According to r2SCAN molecular dynamics, the recoil ejection of SO2 from the surface of monolayer of MoS2, then modified (S replaced by 2 O: 2.9 per nm²) (kick along the outward normal to the group SO2 as a whole with ligands that it shared with its neighbours, which has 1 S-O and 1 O-Mo bonds to the surface and whose S lies 0.87 Å below the highest atom, 1.40 nm² cell at 0 K) (remark: not checked against measurements; may be off, as the trajectory didn't conserve energy well; the threshold for a recoil of one of its atoms alone could be quite different) has a recoil energy threshold of 2.52 eV and a ratio of threshold recoil energy to frozen-atom removal energy of 0.83.